Simulation summary

Calculations on a (102)-oriented surface of strontium zincate (SrZnO2) (Pnma) (SrO termination above Sr, from the bulk band edges) with HSE06 yield an ionization potential of 4.7 eV. With r²SCAN, we obtain for the ordered CuGa0.5Al0.5S2(102) surface (I-4) (Cu2GaAlS4 termination above Cu2GaAlS4, from the bulk band edges) an ionization potential of 5.5 eV. Calculations on the (100) surface of Fe2Mo3O12 (Pbcn) (ending in O over O and MoO, from the bulk band edges) with r2SCAN+U yield an ionization potential of 8.6 eV. With HSE06, we obtain for the (001) surface of K2CuF4 (Cmce) (ending in F over K2CuF2, from the bulk band edges) an ionization potential of 7.5 eV. With HSE06, we obtain for the (001) surface of ZnC4N2S4O8F12 (P21/c) (ending in F (out of NOF) over F, CF, NO (out of NOF), S, OF, S, O, C, O, ZnF4, O, C, O, S, OF, S and NOF, from the bulk band edges) an ionization potential of 9.0 eV. With r²SCAN, we obtain for the Ba2RuO2Se2(001) surface (C2/m) (BaSe termination above O, from the bulk band edges) an ionization potential of 3.5 eV. Calculations on the Sr3HfTi2O9(10-10) surface (P-3m1) (half a plane of O termination above SrTiO, 2 O and SrHfO, from the bulk band edges) with HSE06 yield an ionization potential of 7.5 eV. With HSE06, we obtain for the ordered CdTe0.5Se0.5(01-18) surface (R3m) (Cd2TeSe termination above Cd2TeSe, from the bulk band edges) an ionization potential of 5.7 eV. Calculations on a (100)-oriented surface of potassium difluorophosphate (KPO2F2) (Pnma) (half a plane of F termination above K, from the bulk band edges) with HSE06 yield an ionization potential of 8.3 eV. With r²SCAN, we obtain for the SrAg2V4O12(111) surface (P4/nbm) (2 O (out of 3 O) termination above half a plane of Ag, 2 O, O (out of 3 O) and 4 V, from the bulk band edges) an ionization potential of 6.9 eV. Calculations on the C12H10N2O4SZn(001) surface (C2/c) (O termination above O and ZnS, from the bulk band edges) with r2SCAN+rVV10 yield an ionization potential of 7.6 eV. Calculations on the (20-1) surface of Cu10Hg3Zn2Sn5S20 (C2) (ending in Cu over S, Sn and CuS2, from the bulk band edges) with HSE06 yield an ionization potential of 5.7 eV.